First-principles data

N_O+F near the a-SiO2/a-InGaZnO4 interface (model 2) (1.5 Å into the amorphous InGaZnO4 from interface 1) was studied in TASK (remark: one site in one model; shallow levels aren't counted; includes a wider rearrangement of the stack), where its stable charge state at the VBM of amorphous InGaZnO4 equals 2 e and its stable charge state with the Fermi level at the conduction band minimum of a-InGaZnO4 equals 0.00 e.

N_O defect near the interface between amorphous Al2O3 and the amorphous InGaZnO4 beneath it (0.2 Å into the amorphous InGaZnO4 from interface 1) was studied in TASK (remark: one site in one model; shallow levels aren't counted; includes a wider rearrangement of the stack), where its stable charge state at the VBM of amorphous InGaZnO4 equals 4 e and its stable charge state with the Fermi level at the conduction band minimum of a-InGaZnO4 equals -1 e.